Computed values

When Ti(OiPr)4 adsorbed on amorphous Al2O3 with 7.2 OH per nm² (coverage 0.45 per nm², intact) is calculated with r2SCAN+rVV10 (remark: one small patch, and a learned potential made the glass; the surface is metastable, as it has a lower form; a bond of the surface opens), the shortest Ti-O bond length between adsorbate and surface is 2.28 angstrom, the shortest O-Al bond length between adsorbate and surface is 1.84 angstrom, the largest adsorption-induced change in Ti-O bond length is 0.178 angstrom, the largest adsorption-induced change in C-O bond length is 0.041 angstrom and the largest adsorption-induced change in C-H bond length is -0.010 angstrom.